We ran r²SCAN+rVV10 on a (100) slab of HfGe2F8 in No. 12 (outermost layer Ge, subsurface 3 F, from the bulk band edges) and found that its ionization potential (IP) is 7.62 eV.

We ran r²SCAN+rVV10 on a (112) slab of BiSrSe2F in No. 129 (outermost layer Se (out of SrSe), subsurface Bi, half a plane of F, Se, Sr (out of SrSe) and SrSe, from the bulk band edges) and found that its ionization potential (IP) is 5.23 eV.